Calculated properties

Formula	Space group	System	Theory	Result
Pt2CuIn	I4/mmm	neutral In vacancy, 32-atom cell	r2SCAN	DOS within ~0.4 eV of EF 0.324 states/eV per atom
trigonal Ca₃Al₄Sn₂	P31m, #157	-	r2SCAN	DOS within ~0.4 eV of EF 0.314 states/eV per atom
hexagonal HfFePd₆	P6₃/mmc, #194	V_Hf⁰ defect, periodic cell with 32 atoms	rev-vdW-DF2	DOS within ~0.4 eV of EF 0.857 states/eV per atom; spin polarization near the Fermi level -18.99 %; net spin magnetisation per cell 15.92 μ_B; largest local magnetic moment (spin contribution) 3.267 μ_B
tetragonal CaIrPtSi₂	P4/nmm, #129	-	BLYP	DOS within ~0.4 eV of EF 0.369 states/eV per atom